DFT results

monoclinic scandium yttrium aluminum nitride Sc₃Y₂AlN₆ (C2, no. 5) | HSE06 (remark: doubtful: it includes the strain energy of another functional's geometry) | energy of mixing ΔE_mix (reference states: ScYN₂ and ScAlN₂, both in space group C2): 60.36 meV atom⁻¹